DFT results

crystal	case	theory	result
Al–Mo pair (neutral atoms, isolated)	lowest electronic state found	scalar-relativistic r2SCAN	energy of the second-lowest electron configuration found relative to the lowest at r = 2 Å 0.29 eV; energy of the second-lowest electron configuration found relative to the lowest at r = 2.2 Å 0.43 eV; energy of the second-lowest electron configuration found relative to the lowest at r = 2.4 Å 0.13 eV
Na–K pair (neutral atoms, isolated)	lowest electronic state found	scalar-relativistic r2SCAN	energy of the second-lowest electron configuration found relative to the lowest at r = 0.35 Å 0.93 eV; energy of the second-lowest electron configuration found relative to the lowest at r = 0.5 Å 0.26 eV; energy of the second-lowest electron configuration found relative to the lowest at r = 0.6 Å 0.11 eV; energy of the second-lowest electron configuration found relative to the lowest at r = 0.7 Å 0.22 eV; energy of the second-lowest electron configuration found relative to the lowest at r = 0.8 Å 0.47 eV; energy of the second-lowest electron configuration found relative to the lowest at r = 0.9 Å 0.66 eV
an isolated pair of neutral Sc and Zn atoms	lowest electronic state found	scalar-relativistic r2SCAN	energy of the second-lowest electron configuration found relative to the lowest at r = 2.4 Å 0.24 eV; energy of the second-lowest electron configuration found relative to the lowest at r = 2.6 Å 0.13 eV
Mg–Ir pair (neutral atoms, isolated)	lowest electronic state found	scalar-relativistic r2SCAN	energy of the second-lowest electron configuration found relative to the lowest at r = 0.9 Å 0.46 eV; energy of the second-lowest electron configuration found relative to the lowest at r = 1 Å 0.81 eV; energy of the second-lowest electron configuration found relative to the lowest at r = 1.5 Å 0.34 eV; energy of the second-lowest electron configuration found relative to the lowest at r = 1.8 Å 0.70 eV; energy of the second-lowest electron configuration found relative to the lowest at r = 2 Å 0.34 eV
an isolated pair of neutral Cu and Rh atoms	lowest electronic state found	scalar-relativistic r2SCAN	energy of the second-lowest electron configuration found relative to the lowest at r = 2 Å 0.19 eV; energy of the second-lowest electron configuration found relative to the lowest at r = 2.2 Å 0.17 eV
Zn–Sn pair (neutral atoms, isolated)	lowest electronic state found	scalar-relativistic r2SCAN	energy of the second-lowest electron configuration found relative to the lowest at r = 2.4 Å 0.97 eV
Ir–Hg pair (neutral atoms, isolated)	lowest electronic state found	scalar-relativistic r2SCAN	energy of the second-lowest electron configuration found relative to the lowest at r = 1.4 Å 0.48 eV; energy of the second-lowest electron configuration found relative to the lowest at r = 1.5 Å 0.27 eV; energy of the second-lowest electron configuration found relative to the lowest at r = 1.6 Å 0.06 eV; energy of the second-lowest electron configuration found relative to the lowest at r = 1.8 Å 0.16 eV; energy of the second-lowest electron configuration found relative to the lowest at r = 2 Å 0.23 eV; energy of the second-lowest electron configuration found relative to the lowest at r = 2.2 Å 0.14 eV
Li–K pair (neutral atoms, isolated)	lowest electronic state found	scalar-relativistic r2SCAN	energy of the second-lowest electron configuration found relative to the lowest at r = 0.8 Å 0.82 eV; energy of the second-lowest electron configuration found relative to the lowest at r = 0.9 Å 0.99 eV; energy of the second-lowest electron configuration found relative to the lowest at r = 1 Å 0.94 eV; energy of the second-lowest electron configuration found relative to the lowest at r = 1.1 Å 0.81 eV; energy of the second-lowest electron configuration found relative to the lowest at r = 1.2 Å 0.68 eV; energy of the second-lowest electron configuration found relative to the lowest at r = 1.3 Å 0.56 eV